Computed values

| crystal | symmetry | theory | remark | result | experiment |
|---|---|---|---|---|---|
| rutile ZnF$_2$ | - | r2SCAN | - | gap slope with pressure 5.0 meV/GPa; computed gap slope with log volume -0.58 eV; computed least direct gap slope with log volume -0.58 eV; hydrostatic bulk modulus 116 GPa | bulk modulus = 105.2 GPa (adiabatic) |
| C$_2$H$_8$MnN$_{10}$ | P2$_1$, no. 4 | r2SCAN+rVV10 | - | mean Bader basin volume (Mn) 9.8 Å³; mean Bader basin volume (C) 9.8 Å³; mean Bader basin volume (N) 13.7 Å³; mean Bader basin volume (H) 5.1 Å³ | - |
| GaCu$_2$AgTe$_4$ | I-42m, no. 121 | r2SCAN+rVV10 | - | bulk modulus 57 GPa | - |
| GaV$_4$MgC$_2$ | P-6m2, no. 187 | r2SCAN | - | reflectance (450 nm) 49 %; reflectance (550 nm) 51 %; reflectance (633 nm) 51 %; reflectance (650 nm) 51 % | - |
| Pd3Au | Pmmn | r2SCAN | - | sizes of spin moments (with spin-orbit coupling, Pd) 0.24 μB; net spin moment (with spin-orbit coupling) 0.73 μB per formula unit | - |
| Ga$_6$IrRhBa$_2$ | C2/m, no. 12 | r2SCAN | metallic, and in good metals electrons carry most of the heat | bulk over shear modulus 2.12; longitudinal sound speed 4.22 km/s; transverse sound speed 2.27 km/s; mean sound speed 2.54 km/s; Debye temperature 269 K; minimum lattice thermal conductivity 0.62 W/(m K) | - |
| ZnAg$_4$Mg$_3$ | I4/mmm, no. 139 | r2SCAN | - | mean Bader basin volume (Mg) 6.1 Å³; mean Bader basin volume (Ag) 26.1 Å³; mean Bader basin volume (Zn) 15.3 Å³ | - |
| Ti2BiS | R3m | r2SCAN | - | states at Fermi level with spin-orbit coupling 0.78 per eV per atom | - |
| ZnRuY | Imma, no. 74 | r2SCAN | - | unscreened plasma energy of free electrons 4.35 eV; least unscreened plasma energy over polarisations 4.14 eV; lowest plasmon 14.76 eV; plasmonic quality −ε1/ε2 at 633 nm 0.20; sunlight absorbed by an opaque piece 39 %; daylight through a 10 nm film 22 % | - |
| MnBaCl$_6$ | C2/c, no. 15 | r2SCAN+U+rVV10 | - | Curie temperature 11 K; mean field temperature 16 K; Curie Weiss temperature 16 K; magnon bandwidth 5.4 meV; spin wave stiffness 17 meV Å²; exchange stiffness 0.10 pJ/m | - |
| In$_6$ScLa | P4/mmm, no. 123 | r2SCAN | metallic, and in good metals electrons carry most of the heat | bulk over shear modulus 2.11; longitudinal sound speed 3.64 km/s; transverse sound speed 1.96 km/s; mean sound speed 2.19 km/s; Debye temperature 223 K; minimum lattice thermal conductivity 0.49 W/(m K) | - |
| Na$_2$RbH$_3$ | Immm, no. 71 | r2SCAN | - | computed band gap 3.54 eV | - |